Task: estimate the hybrid DFT (HSE06) result for a Si atom (bonded to 3 C at 1.86 to 1.97 Å; 1.8 Å from the defect's centre; 7.1 Å into the 4H-SiC from the interface) at a C vacancy (charge 0; 6.9 Å into the 4H-SiC from the interface) in a stack of SiO₂/4H-SiC(112̄0) (remark: one small model of the interface).
Answer: ground-state IAO charge of Si 0.76 e

Task: estimate the hybrid DFT (HSE06) result for a Si atom (bonded to 3 Si at 2.34 to 2.44 Å; 2.1 Å from the defect's centre; 4.9 Å into the Si0.75Ge0.25 from the interface) at a Ge vacancy (charge -2; 6.3 Å into the Si0.75Ge0.25 from the interface) in a stack of SiO2 on Si0.75Ge0.25(001) strained to Si (remark: one small model of the interface; the alloy is an ordered stand-in).
Answer: ground-state IAO charge of Si -0.14 e